the study of a defect in DD-RSH-CAM (in r²SCAN's lattice) gives cobalt incorporated on the zinc sublattice in IGZO (R3m, no. 160) a defect's donor level by DD-RSH-CAM, below the conduction-band bottom of 2.03 eV and a defect's deepest level by DD-RSH-CAM, from the nearer band edge of 2.03 eV.

r²SCAN predicts that the Fe-Ga-Al compound Fe$_6$GaAl (Cmmm, no. 65) has a net magnetic moment of 1.81 μB/atom.

r²SCAN predicts that a (001) slab of Mn$_3$Co$_4$Ge$_6$ (manganese cobalt germanide) (Cmm2, no. 35) has a surface energy of 1.27 J/m2.

revTPSS predicts that the cobalt interstitial in Nb$_5$N$_6$ (niobium nitride) (P6$_3$/mcm, no. 193) has a binding energy of one added Co atom of -2.00 eV, a volume that one added Co atom takes up of 1.6 Å³ and a change of the cell's net moment with one Co atom added of 0.00 μB.

evGW0 predicts that alarsite (aluminium arsenate) has a theoretical band gap of 8.45 eV.

r²SCAN+rVV10 gives terbium sesquitelluride (Fddd, no. 70) a density of 6.70 g/cm³ and an energy above competing phases of -58 meV/atom.

HSE predicts that Bi3SbSe6 (R3m) has a theoretical band gap of 0.67 eV.

r²SCAN predicts that a (10$\bar{1}$) slab of As$_2$K$_3$Te$_4$ (C2/c, no. 15) has a surface energy of 0.17 J/m2.

r²SCAN+rVV10 gives BaO$_6$PdSe$_2$ (C2/c, no. 15) a volume of 16.8 Å³/atom.

r²SCAN predicts that vanadium disilicide (Fddd, no. 70) has a net magnetic moment of 0.00 μB/atom.

the study of adsorption in HSE06 (starting from r²SCAN+rVV10's structures) predicts that a (0001) slab of BiGeTe$_3$ (P$\bar{3}$1m, no. 162) has an adsorption energy of CO by HSE06 of 0.00 eV.

r²SCAN+rVV10 predicts that MgCdSn2As4 (I-4) has a formation energy of -0.29 eV/atom.